Calculations on La6MnBi2 in P-62m with r2SCAN+rVV10 yield an orbital-resolved DOS at E_F for La 5d (eV⁻¹ per La atom) of 0.70, an orbital-resolved DOS at E_F for La 4f (eV⁻¹ per La atom) of 0.062, an orbital-resolved DOS at E_F for Mn 3d (eV⁻¹ per Mn atom) of 0.21, an orbital-resolved DOS at E_F for Bi 6s (eV⁻¹ per Bi atom) of 0.007 and an orbital-resolved DOS at E_F for Bi 6p (eV⁻¹ per Bi atom) of 0.10.
With DFT-r2SCAN, we obtain for HfMoCr4 in F-43m, #216 an orbital-resolved DOS at E_F for Hf 5d (eV⁻¹ per Hf atom) of 0.50, an orbital-resolved DOS at E_F for Mo 4d (eV⁻¹ per Mo atom) of 0.75 and an orbital-resolved DOS at E_F for Cr 3d (eV⁻¹ per Cr atom) of 0.90.
With DFT-r2SCAN, we obtain for CeGdPt6 in P4/mmm an orbital-resolved DOS at E_F for Ce 5d (eV⁻¹ per Ce atom) of 0.16, an orbital-resolved DOS at E_F for Ce 4f (eV⁻¹ per Ce atom) of 0.45, an orbital-resolved DOS at E_F for Gd 5d (eV⁻¹ per Gd atom) of 0.15, an orbital-resolved DOS at E_F for Gd 4f (eV⁻¹ per Gd atom) of 0.008 and an orbital-resolved DOS at E_F for Pt 5d (eV⁻¹ per Pt atom) of 0.36.
Calculations on Y3Rh2Cu in P4/mmm, #123 with DFT-r2SCAN yield an orbital-resolved DOS at E_F for Y 4d (eV⁻¹ per Y atom) of 0.58, an orbital-resolved DOS at E_F for Rh 4d (eV⁻¹ per Rh atom) of 0.46 and an orbital-resolved DOS at E_F for Cu 3d (eV⁻¹ per Cu atom) of 0.13.
With DFT-r2SCAN, we obtain for MgZr7 in Fm-3m an orbital-resolved DOS at E_F for Zr 4d (eV⁻¹ per Zr atom) of 1.46.
With DFT-r2SCAN, we obtain for BaIrZn3 in P4/nmm an orbital-resolved DOS at E_F for Ba 5d (eV⁻¹ per Ba atom) of 0.82, an orbital-resolved DOS at E_F for Ir 5d (eV⁻¹ per Ir atom) of 0.28 and an orbital-resolved DOS at E_F for Zn 3d (eV⁻¹ per Zn atom) of 0.011.
Calculations on ScZn4Ga2 in Cmmm, #65 with DFT-r2SCAN yield an orbital-resolved DOS at E_F for Sc 3d (eV⁻¹ per Sc atom) of 0.76, an orbital-resolved DOS at E_F for Zn 3d (eV⁻¹ per Zn atom) of 0.010, an orbital-resolved DOS at E_F for Ga 4s (eV⁻¹ per Ga atom) of 0.061 and an orbital-resolved DOS at E_F for Ga 4p (eV⁻¹ per Ga atom) of 0.27.
Calculations on Y3RuIn3Sn2 in P-62m, #189 with DFT-r2SCAN yield an orbital-resolved DOS at E_F for Y 4d (eV⁻¹ per Y atom) of 0.40, an orbital-resolved DOS at E_F for Ru 4d (eV⁻¹ per Ru atom) of 0.22, an orbital-resolved DOS at E_F for In 5s (eV⁻¹ per In atom) of 0.021, an orbital-resolved DOS at E_F for In 5p (eV⁻¹ per In atom) of 0.12, an orbital-resolved DOS at E_F for Sn 5s (eV⁻¹ per Sn atom) of 0.004 and an orbital-resolved DOS at E_F for Sn 5p (eV⁻¹ per Sn atom) of 0.099.
With DFT-r2SCAN, we obtain for ScPd2Sn2 in Pmmn an orbital-resolved DOS at E_F for Sc 3d (eV⁻¹ per Sc atom) of 0.51, an orbital-resolved DOS at E_F for Pd 4d (eV⁻¹ per Pd atom) of 0.14, an orbital-resolved DOS at E_F for Sn 5s (eV⁻¹ per Sn atom) of 0.064 and an orbital-resolved DOS at E_F for Sn 5p (eV⁻¹ per Sn atom) of 0.29.
With DFT-r2SCAN, we obtain for Y3Ni3In in Cmcm an orbital-resolved DOS at E_F for Y 4d (eV⁻¹ per Y atom) of 0.64, an orbital-resolved DOS at E_F for Ni 3d (eV⁻¹ per Ni atom) of 0.65, an orbital-resolved DOS at E_F for In 5s (eV⁻¹ per In atom) of 0.018 and an orbital-resolved DOS at E_F for In 5p (eV⁻¹ per In atom) of 0.73.
With DFT-r2SCAN, we obtain for Ra2AmIrO6 in Fm-3m, #225 an orbital-resolved DOS at E_F for Ra 6d (eV⁻¹ per Ra atom) of 0.009, an orbital-resolved DOS at E_F for Am 6d (eV⁻¹ per Am atom) of 0.037, an orbital-resolved DOS at E_F for Am 5f (eV⁻¹ per Am atom) of 1.13, an orbital-resolved DOS at E_F for Ir 5d (eV⁻¹ per Ir atom) of 0.42 and an orbital-resolved DOS at E_F for O 2p (eV⁻¹ per O atom) of 0.094.
With r2SCAN+rVV10, we obtain for GaSn2Bi in P4/mmm, #123 an orbital-resolved DOS at E_F for Ga 4s (eV⁻¹ per Ga atom) of 0.11, an orbital-resolved DOS at E_F for Ga 4p (eV⁻¹ per Ga atom) of 0.20, an orbital-resolved DOS at E_F for Sn 5s (eV⁻¹ per Sn atom) of 0.065, an orbital-resolved DOS at E_F for Sn 5p (eV⁻¹ per Sn atom) of 0.35, an orbital-resolved DOS at E_F for Bi 6s (eV⁻¹ per Bi atom) of 0.032 and an orbital-resolved DOS at E_F for Bi 6p (eV⁻¹ per Bi atom) of 0.45.
With r2SCAN+rVV10, we obtain for La8GeAs3Se4 in R-3m, #166 an orbital-resolved DOS at E_F for Se 4p (eV⁻¹ per Se atom) of 0.055.
With DFT-r2SCAN, we obtain for HfZrMoPd in P4mm an orbital-resolved DOS at E_F for Hf 5d (eV⁻¹ per Hf atom) of 0.49, an orbital-resolved DOS at E_F for Zr 4d (eV⁻¹ per Zr atom) of 0.50, an orbital-resolved DOS at E_F for Mo 4d (eV⁻¹ per Mo atom) of 1.01 and an orbital-resolved DOS at E_F for Pd 4d (eV⁻¹ per Pd atom) of 0.14.
With DFT-r2SCAN, we obtain for Ca2MgCu4Si3 in P-4m2, #115 an orbital-resolved DOS at E_F for Ca 3d (eV⁻¹ per Ca atom) of 0.43, an orbital-resolved DOS at E_F for Cu 3d (eV⁻¹ per Cu atom) of 0.12 and an orbital-resolved DOS at E_F for Si 3p (eV⁻¹ per Si atom) of 0.50.
Calculations on YTiZn2 in P4/mmm with DFT-r2SCAN yield an orbital-resolved DOS at E_F for Y 4d (eV⁻¹ per Y atom) of 0.59, an orbital-resolved DOS at E_F for Ti 3d (eV⁻¹ per Ti atom) of 0.79 and an orbital-resolved DOS at E_F for Zn 3d (eV⁻¹ per Zn atom) of 0.009.
With DFT-r2SCAN, we obtain for La5Sn3I in P6_3/mcm, #193 an orbital-resolved DOS at E_F for La 5d (eV⁻¹ per La atom) of 0.60, an orbital-resolved DOS at E_F for La 4f (eV⁻¹ per La atom) of 0.049, an orbital-resolved DOS at E_F for Sn 5s (eV⁻¹ per Sn atom) of 0.003, an orbital-resolved DOS at E_F for Sn 5p (eV⁻¹ per Sn atom) of 0.10 and an orbital-resolved DOS at E_F for I 5p (eV⁻¹ per I atom) of 0.020.
With DFT-r2SCAN, we obtain for MgCu4Ag in F-43m an orbital-resolved DOS at E_F for Cu 3d (eV⁻¹ per Cu atom) of 0.095 and an orbital-resolved DOS at E_F for Ag 4d (eV⁻¹ per Ag atom) of 0.038.
With DFT-r2SCAN, we obtain for Mg3Pt2 in P-3m1, #164 an orbital-resolved DOS at E_F for Pt 5d (eV⁻¹ per Pt atom) of 0.18.
Calculations on YMgTl in P-62m, #189 with DFT-r2SCAN yield an orbital-resolved DOS at E_F for Y 4d (eV⁻¹ per Y atom) of 0.21, an orbital-resolved DOS at E_F for Tl 6s (eV⁻¹ per Tl atom) of 0.001 and an orbital-resolved DOS at E_F for Tl 6p (eV⁻¹ per Tl atom) of 0.062.
With DFT-r2SCAN, we obtain for La2Pd17 in R-3m, #166 an orbital-resolved DOS at E_F for La 5d (eV⁻¹ per La atom) of 0.23, an orbital-resolved DOS at E_F for La 4f (eV⁻¹ per La atom) of 0.018 and an orbital-resolved DOS at E_F for Pd 4d (eV⁻¹ per Pd atom) of 1.17.
Calculations on Mg4Pd3In8 in P-4m2, #115 with DFT-r2SCAN yield an orbital-resolved DOS at E_F for Pd 4d (eV⁻¹ per Pd atom) of 0.19, an orbital-resolved DOS at E_F for In 5s (eV⁻¹ per In atom) of 0.13 and an orbital-resolved DOS at E_F for In 5p (eV⁻¹ per In atom) of 0.36.
With r2SCAN+rVV10, we obtain for K2PaNpS4 in P2/m, #10 an orbital-resolved DOS at E_F for Pa 6d (eV⁻¹ per Pa atom) of 0.26, an orbital-resolved DOS at E_F for Pa 5f (eV⁻¹ per Pa atom) of 0.88, an orbital-resolved DOS at E_F for Np 6d (eV⁻¹ per Np atom) of 0.24, an orbital-resolved DOS at E_F for Np 5f (eV⁻¹ per Np atom) of 0.16 and an orbital-resolved DOS at E_F for S 3p (eV⁻¹ per S atom) of 0.022.
Calculations on VMnRuGe in F-43m, #216 with DFT-r2SCAN yield an orbital-resolved DOS at E_F for V 3d (eV⁻¹ per V atom) of 0.26, an orbital-resolved DOS at E_F for Mn 3d (eV⁻¹ per Mn atom) of 0.18, an orbital-resolved DOS at E_F for Ru 4d (eV⁻¹ per Ru atom) of 0.086, an orbital-resolved DOS at E_F for Ge 4s (eV⁻¹ per Ge atom) of 0.00 and an orbital-resolved DOS at E_F for Ge 4p (eV⁻¹ per Ge atom) of 0.010.